Calculated properties

Q: What does PBEsol + a Boltzmann size-effect model give for silver (orientation-averaged, single crystal, diffuse surface scattering (p = 0)) (remark: not checked against measurements)?
A: The resistivity of a 5 nm wide square wire at 295 K is 18.0 μΩ-cm, the resistivity of a 10 nm wide square wire at 295 K is 9.83 μΩ-cm, the resistivity of a 20 nm wide square wire at 295 K is 5.71 μΩ-cm and the resistivity of a 50 nm wide square wire at 295 K is 3.20 μΩ-cm.

Task: estimate the r²SCAN + a Boltzmann size-effect model result for theta-Ga₂Cu (space group P4/mmm) (single-crystalline, (101) top surface, I ∥ [010], specularity parameter p = 0 at all surfaces) (remark: not checked against measurements; its bulk resistivity comes from a calculation that missed its lab check).
Answer: resistivity of a 5 nm wide square wire at 295 K 18.0 μΩ-cm, resistivity of a 10 nm wide square wire at 295 K 12.3 μΩ-cm and resistivity of a 20 nm wide square wire at 295 K 9.32 μΩ-cm

Q: What does r²SCAN + a Boltzmann size-effect model give for Heusler Ga₂RhLi (single-crystalline, (001) top surface, I ∥ [110], specularity parameter p = 0 at all surfaces) (remark: not checked against measurements; its bulk resistivity comes from a calculation that missed its lab check)?
A: The resistivity of a 5 nm wide square wire at 295 K is 32.6 μΩ-cm, the resistivity of a 10 nm wide square wire at 295 K is 24.0 μΩ-cm and the resistivity of a 20 nm wide square wire at 295 K is 20.0 μΩ-cm.

Task: estimate the r²SCAN + a Boltzmann size-effect model result for Rh₂CaGe₂ (space group I4/mmm) (monocrystalline with (110) top facet, current flow in the plane of that facet and normal to [11̄0], zero surface specularity) (remark: not checked against measurements; its bulk resistivity comes from a calculation that missed its lab check).
Answer: resistivity of a 5 nm wide square wire at 295 K 30.9 μΩ-cm, resistivity of a 10 nm wide square wire at 295 K 20.0 μΩ-cm and resistivity of a 20 nm wide square wire at 295 K 14.3 μΩ-cm

Q: What does r²SCAN + a Boltzmann size-effect model give for SrAg2Si2 (space group I4/mmm) ((110) top surface, current along [1-11], single crystal with fully diffuse surfaces) (remark: not checked against measurements; its bulk resistivity comes from a calculation that missed its lab check)?
A: The resistivity of a 5 nm wide square wire at 295 K is 32.8 μΩ-cm, the resistivity of a 10 nm wide square wire at 295 K is 20.8 μΩ-cm and the resistivity of a 20 nm wide square wire at 295 K is 14.6 μΩ-cm.

Q: What does r²SCAN + a Boltzmann size-effect model give for ScCu2Si2 (space group I4/mmm) ((101) top surface, current in that plane and perpendicular to [010], single crystal with fully diffuse surfaces) (remark: not checked against measurements; its bulk resistivity comes from a calculation that missed its lab check)?
A: The resistivity of a 5 nm wide square wire at 295 K is 45.7 μΩ-cm, the resistivity of a 10 nm wide square wire at 295 K is 28.2 μΩ-cm and the resistivity of a 20 nm wide square wire at 295 K is 19.2 μΩ-cm.

Q: What does r²SCAN + a Boltzmann size-effect model give for B2 PdCu (space group Pm-3m) (averaged over orientations, single crystal with fully diffuse surfaces) (remark: not checked against measurements; its bulk resistivity comes from a calculation that missed its lab check)?
A: The resistivity of a 5 nm wide square wire at 295 K is 23.7 μΩ-cm, the resistivity of a 10 nm wide square wire at 295 K is 13.9 μΩ-cm, the resistivity of a 20 nm wide square wire at 295 K is 8.87 μΩ-cm and the resistivity of a 50 nm wide square wire at 295 K is 5.73 μΩ-cm.

Task: estimate the r²SCAN + a Boltzmann size-effect model result for Ru₂MgSc₃ (space group P4/mmm) (monocrystalline with (110) top facet, current flow in the plane of that facet and normal to [11̄0], zero surface specularity) (remark: not checked against measurements; its bulk resistivity comes from a calculation that missed its lab check).
Answer: resistivity of a 5 nm wide square wire at 295 K 19.9 μΩ-cm, resistivity of a 10 nm wide square wire at 295 K 15.4 μΩ-cm and resistivity of a 20 nm wide square wire at 295 K 12.9 μΩ-cm

Q: What does r²SCAN + a Boltzmann size-effect model give for L12 Ir₃Hf (monocrystalline with (001) top facet, current flow in the plane of that facet and normal to [100], zero surface specularity) (remark: not checked against measurements; its bulk resistivity comes from a calculation that missed its lab check)?
A: The resistivity of a 5 nm wide square wire at 295 K is 28.8 μΩ-cm, the resistivity of a 10 nm wide square wire at 295 K is 19.7 μΩ-cm and the resistivity of a 20 nm wide square wire at 295 K is 15.0 μΩ-cm.

Q: What does r²SCAN + a Boltzmann size-effect model give for titanium aluminum carbide 312 (space group P6₃/mmc) (monocrystalline with (101̄0) top facet, current flow in the plane of that facet and normal to [1̄21̄0], zero surface specularity) (remark: not checked against measurements; its bulk resistivity comes from a calculation that missed its lab check)?
A: The resistivity of a 5 nm wide square wire at 295 K is 228 μΩ-cm, the resistivity of a 10 nm wide square wire at 295 K is 147 μΩ-cm and the resistivity of a 20 nm wide square wire at 295 K is 106 μΩ-cm.

Task: estimate the r²SCAN + a Boltzmann size-effect model result for Ru₂YSi₂ (space group I4/mmm) (single-crystalline, (101) top surface, I ∥ [010], specularity parameter p = 0 at all surfaces) (remark: not checked against measurements; its bulk resistivity comes from a calculation that missed its lab check).
Answer: resistivity of a 5 nm wide square wire at 295 K 58.9 μΩ-cm, resistivity of a 10 nm wide square wire at 295 K 38.0 μΩ-cm and resistivity of a 20 nm wide square wire at 295 K 27.6 μΩ-cm

Q: What does r²SCAN + a Boltzmann size-effect model give for tungsten (orientation-averaged, single crystal, diffuse surface scattering (p = 0)) (remark: not checked against measurements)?
A: The resistivity of a 5 nm wide square wire at 295 K is 22.2 μΩ-cm, the resistivity of a 10 nm wide square wire at 295 K is 13.6 μΩ-cm, the resistivity of a 20 nm wide square wire at 295 K is 9.19 μΩ-cm and the resistivity of a 50 nm wide square wire at 295 K is 6.54 μΩ-cm.

Q: What does r²SCAN + a Boltzmann size-effect model give for C49 titanium disilicide (space group Cmcm) (single-crystalline, (100) top surface, I ∥ [001], specularity parameter p = 0 at all surfaces) (remark: not checked against measurements; its bulk resistivity comes from a calculation that missed its lab check)?
A: The resistivity of a 5 nm wide square wire at 295 K is 42.3 μΩ-cm, the resistivity of a 10 nm wide square wire at 295 K is 27.5 μΩ-cm and the resistivity of a 20 nm wide square wire at 295 K is 20.0 μΩ-cm.

Task: estimate the r²SCAN + spin-orbit coupling + a Boltzmann size-effect model result for C15 Mo₂Zr (space group Fd3̄m) (orientation-averaged, single crystal, diffuse surface scattering (p = 0)) (remark: not checked against measurements; its bulk resistivity comes from a calculation that missed its lab check).
Answer: resistivity of a 5 nm wide square wire at 295 K 36.5 μΩ-cm, resistivity of a 10 nm wide square wire at 295 K 24.5 μΩ-cm, resistivity of a 20 nm wide square wire at 295 K 18.5 μΩ-cm and resistivity of a 50 nm wide square wire at 295 K 15.0 μΩ-cm

Q: What does r²SCAN + a Boltzmann size-effect model give for hexagonal palladium silicide (monocrystalline with (0001) top facet, current flow in the plane of that facet and normal to [112̄0], zero surface specularity) (remark: not checked against measurements; its bulk resistivity comes from a calculation that missed its lab check; the phonons aren't converged)?
A: The resistivity of a 5 nm wide square wire at 295 K is 74.9 μΩ-cm, the resistivity of a 10 nm wide square wire at 295 K is 49.0 μΩ-cm and the resistivity of a 20 nm wide square wire at 295 K is 36.2 μΩ-cm.

Task: estimate the r²SCAN + a Boltzmann size-effect model result for dinickel silicide (space group Pnma) (single-crystalline, (001) top surface, I ∥ [010], specularity parameter p = 0 at all surfaces) (remark: not checked against measurements; its bulk resistivity comes from a calculation that missed its lab check).
Answer: resistivity of a 5 nm wide square wire at 295 K 38.8 μΩ-cm, resistivity of a 10 nm wide square wire at 295 K 27.5 μΩ-cm and resistivity of a 20 nm wide square wire at 295 K 21.8 μΩ-cm

Q: What does RPBE + a Boltzmann size-effect model give for Ni₂YGe₂ (space group I4/mmm) (orientation-averaged, single crystal, diffuse surface scattering (p = 0)) (remark: not checked against measurements; its bulk resistivity comes from a calculation that missed its lab check)?
A: The resistivity of a 5 nm wide square wire at 295 K is 52.0 μΩ-cm, the resistivity of a 10 nm wide square wire at 295 K is 39.3 μΩ-cm, the resistivity of a 20 nm wide square wire at 295 K is 33.0 μΩ-cm and the resistivity of a 50 nm wide square wire at 295 K is 29.3 μΩ-cm.

Q: What does r²SCAN + spin-orbit coupling + a Boltzmann size-effect model give for Ta2Be (space group I4/mcm) (averaged over orientations, single crystal with fully diffuse surfaces) (remark: not checked against measurements; its bulk resistivity comes from a calculation that missed its lab check)?
A: The resistivity of a 5 nm wide square wire at 295 K is 59.7 μΩ-cm, the resistivity of a 10 nm wide square wire at 295 K is 46.7 μΩ-cm, the resistivity of a 20 nm wide square wire at 295 K is 40.4 μΩ-cm and the resistivity of a 50 nm wide square wire at 295 K is 36.9 μΩ-cm.

Task: estimate the r²SCAN + spin-orbit coupling + a Boltzmann size-effect model result for In (space group I4/mmm) (averaged over orientations, single crystal with fully diffuse surfaces) (remark: not checked against measurements).
Answer: resistivity of a 5 nm wide square wire at 295 K 25.5 μΩ-cm, resistivity of a 10 nm wide square wire at 295 K 17.7 μΩ-cm, resistivity of a 20 nm wide square wire at 295 K 13.9 μΩ-cm and resistivity of a 50 nm wide square wire at 295 K 11.8 μΩ-cm

Task: estimate the r²SCAN + a Boltzmann size-effect model result for scandium digermanide (space group Cmcm) (single-crystalline, (011) top surface, I ∥ [100], specularity parameter p = 0 at all surfaces) (remark: not checked against measurements; its bulk resistivity comes from a calculation that missed its lab check).
Answer: resistivity of a 5 nm wide square wire at 295 K 48.9 μΩ-cm, resistivity of a 10 nm wide square wire at 295 K 33.6 μΩ-cm and resistivity of a 20 nm wide square wire at 295 K 26.0 μΩ-cm

Q: What does r²SCAN + a Boltzmann size-effect model give for PtLa (space group Cmcm) (single-crystalline, (100) top surface, I ∥ [001], specularity parameter p = 0 at all surfaces) (remark: not checked against measurements; its bulk resistivity comes from a calculation that missed its lab check)?
A: The resistivity of a 5 nm wide square wire at 295 K is 28.4 μΩ-cm, the resistivity of a 10 nm wide square wire at 295 K is 21.0 μΩ-cm and the resistivity of a 20 nm wide square wire at 295 K is 17.4 μΩ-cm.

Q: What does r²SCAN + a Boltzmann size-effect model give for epsilon-InAu₃ ((110)-oriented top face, current lying in the (110) plane and normal to [001], single-crystalline, specularity p = 0, a axis shorter than b) (remark: not checked against measurements; its bulk resistivity comes from a calculation that missed its lab check)?
A: The resistivity of a 5 nm wide square wire at 295 K is 28.0 μΩ-cm, the resistivity of a 10 nm wide square wire at 295 K is 19.3 μΩ-cm and the resistivity of a 20 nm wide square wire at 295 K is 15.0 μΩ-cm.

Task: estimate the r²SCAN + a Boltzmann size-effect model result for V3PN (space group Cmcm) ((001) top surface, current along [100], single crystal with fully diffuse surfaces) (remark: not checked against measurements; its bulk resistivity comes from a calculation that missed its lab check; the mean free path is too short for Boltzmann transport to be reliable).
Answer: resistivity of a 5 nm wide square wire at 295 K 76.5 μΩ-cm, resistivity of a 10 nm wide square wire at 295 K 66.6 μΩ-cm and resistivity of a 20 nm wide square wire at 295 K 61.9 μΩ-cm

Q: What does r²SCAN + spin-orbit coupling + a Boltzmann size-effect model give for Ni₄YB (space group P6/mmm) (orientation-averaged, single crystal, diffuse surface scattering (p = 0)) (remark: not checked against measurements; its bulk resistivity comes from a calculation that missed its lab check)?
A: The resistivity of a 5 nm wide square wire at 295 K is 64.5 μΩ-cm, the resistivity of a 10 nm wide square wire at 295 K is 43.3 μΩ-cm, the resistivity of a 20 nm wide square wire at 295 K is 32.6 μΩ-cm and the resistivity of a 50 nm wide square wire at 295 K is 26.4 μΩ-cm.